DFT results

S in Ag at 750 K by r2SCAN → intergranular segregation free energy -0.474 eV, segregation energy at the most favourable site -0.754 eV, volume change per solute atom 1.37 Å³